First-principles data

Within r²SCAN, Ba3Sn2 (P43212) is found to have a lattice thermal conductivity along a at 300 K by the Boltzmann equation in r2SCAN of 0.72 W/(m K), a lattice thermal conductivity along b at 300 K by the Boltzmann equation in r2SCAN of 0.72 W/(m K), a lattice thermal conductivity along c at 300 K by the Boltzmann equation in r2SCAN of 0.71 W/(m K), a free path beyond which half of the heat is carried at 300 K by the Boltzmann equation in r2SCAN of 17.9 nm, a mean lattice thermal conductivity with one isotope of each element at 300 K by the Boltzmann equation in r2SCAN of 0.72 W/(m K) and a share of the heat-carrying phonons' scattering that is by four-phonon collisions at 300 K by the Boltzmann equation in r2SCAN of 7.1 %.